Simulation summary

Crystal; Case; Functional; Remark; Result
aqueous-phase reaction between H₂O₂ and GeH(GeH₃)₂(SiH₃) forming H₂O and GeH(GeH₃)₂(OSiH₃); pure water as a continuum only, non-dissociated solutes at 1 mol/L; ωB97M-V/C-PCM//B3LYP-D4; checked against only a few measurements; Gibbs energy of reaction at 25 °C -411.1 kJ/mol
aqueous-phase reaction between HF and SiH₂Br(SiH₃) forming HBr and SiH₂F(SiH₃); pure water as a continuum only, non-dissociated solutes at 1 mol/L; PBE0-D3(BJ)/SMD//B3LYP-D4; "checked against only a few measurements; the continuum hydrates HF too weakly"; Gibbs energy of reaction at 25 °C -10.6 kJ/mol
aqueous-phase reaction between HF and Ge(GeH₃)₄ forming GeF(GeH₃)₃ and GeH₄; pure water as a continuum only, non-dissociated solutes at 1 mol/L; PBE0-D3(BJ)/SMD//B3LYP-D4; "checked against only a few measurements; the continuum hydrates HF too weakly"; Gibbs energy of reaction at 25 °C 4.4 kJ/mol
aqueous-phase reaction between H₂O and SiH(SiH₃)(OSiH₃)₂ forming SiH(OH)(OSiH₃)₂ and SiH₄; pure water as a continuum only, non-dissociated solutes at 1 mol/L; ωB97M-V/C-PCM//B3LYP-D4; checked against only a few measurements; Gibbs energy of reaction at 25 °C -136.9 kJ/mol
aqueous process that converts HBr + Zn(OH)(OZn(OH)(H₂O)₂)(H₂O)₂ to ZnBr(OH)(H₂O)₂ + Zn(OH)₂(H₂O)₂; pure water as a continuum only, non-dissociated solutes at 1 mol/L; ωB97M-V/C-PCM//B3LYP-D4; checked against only a few measurements; Gibbs energy of reaction at 25 °C -47.3 kJ/mol
aqueous-phase reaction between HF and GeH₂(OH)(SiH₃) forming GeH₂F(OH) and SiH₄; pure water as a continuum only, non-dissociated solutes at 1 mol/L; PBE0-D3(BJ)/SMD//B3LYP-D4; "checked against only a few measurements; the continuum hydrates HF too weakly"; Gibbs energy of reaction at 25 °C -51.2 kJ/mol
aqueous-phase reaction between H₂O₂ and GeH(GeH₃)(SiH₃)₂ forming H₂O and GeH(GeH₃)(SiH₃)(OSiH₃); pure water as a continuum only, non-dissociated solutes at 1 mol/L; ωB97M-V/SMD//B3LYP-D4; checked against only a few measurements; "Gibbs energy of reaction at 25 °C -412.6 kJ/mol; electronic energy of reaction -426.3 kJ/mol"
aqueous-phase reaction between HF and GeH₃(OH) forming H₂O and GeH₃F; pure water as a continuum only, non-dissociated solutes at 1 mol/L; LC-ωPBE-D3(BJ)/SMD//B3LYP-D4; "checked against only a few measurements; the continuum hydrates HF too weakly"; Gibbs energy of reaction at 25 °C -31.5 kJ/mol
aqueous-phase reaction between HF and Hf(OH)₃(NH₂) forming NH₃ and HfF(OH)₃; pure water as a continuum only, non-dissociated solutes at 1 mol/L; ωB97M-V/SMD//B3LYP-D4; "checked against only a few measurements; the continuum hydrates HF too weakly"; "Gibbs energy of reaction at 25 °C -135.7 kJ/mol; electronic energy of reaction -121.4 kJ/mol"
reaction of H₃PO₄ with Si(OH)₃(OB(OH)₂) in aqueous solution to form P(O)(OH)₂(OB(OH)₂) and Si(OH)₄; pure water as a continuum only, non-dissociated solutes at 1 mol/L; ωB97M-V/C-PCM//B3LYP-D4; checked against only a few measurements; Gibbs energy of reaction at 25 °C 8.0 kJ/mol
aqueous-phase reaction between HF and GeH(GeH₃)(SiH₃)₂ forming GeHF(GeH₃)(SiH₃) and SiH₄; pure water as a continuum only, non-dissociated solutes at 1 mol/L; LC-ωPBE-D3(BJ)/SMD//B3LYP-D4; "checked against only a few measurements; the continuum hydrates HF too weakly"; Gibbs energy of reaction at 25 °C -17.7 kJ/mol
aqueous-phase reaction between S(O)₂(OH)(OOH) and SiH(SiH₃)₃ forming H₂SO₄ and Si(OH)(SiH₃)₃; pure water as a continuum only, non-dissociated solutes at 1 mol/L; LC-ωPBE-D3(BJ)/SMD//B3LYP-D4; checked against only a few measurements; Gibbs energy of reaction at 25 °C -418.0 kJ/mol
the aqueous reaction HF + H16Si10 (SMILES [SiH2]1[SiH]2[SiH2][SiH]3[SiH2][SiH]1[SiH2][SiH]([SiH2]2)[SiH2]3) → H17FSi10 (SMILES F[SiH]1[SiH2][SiH]2[SiH2][SiH]([SiH3])[SiH2][SiH]([SiH2]1)[SiH2]2); undissociated molecules at 1 mol/L in pure water, no explicit solvent; r²SCAN-D4/SMD//B3LYP-D4; "checked against only a few measurements; the continuum hydrates HF too weakly"; Gibbs energy of reaction at 25 °C -51.8 kJ/mol
aqueous-phase reaction between CH₃C(O)OOH and SiH(OH)₂(SiH₃) forming CH₃COOH and SiH(OH)₂(OSiH₃); pure water as a continuum only, non-dissociated solutes at 1 mol/L; PBE0-D3(BJ)/SMD//B3LYP-D4; checked against only a few measurements; Gibbs energy of reaction at 25 °C -524.3 kJ/mol
aqueous-phase reaction between H₂O and SiH₃(GeH₃) forming GeH₃(OH) and SiH₄; pure water as a continuum only, non-dissociated solutes at 1 mol/L; ωB97M-V/SMD//B3LYP-D4; checked against only a few measurements; "Gibbs energy of reaction at 25 °C -11.3 kJ/mol; electronic energy of reaction 4.8 kJ/mol"
aqueous-phase reaction between CH₃C(O)OOH and SiH₂F(GeH₃) forming CH₃COOH and SiHF(OH)(GeH₃); pure water as a continuum only, non-dissociated solutes at 1 mol/L; ωB97M-V/C-PCM//B3LYP-D4; checked against only a few measurements; Gibbs energy of reaction at 25 °C -438.7 kJ/mol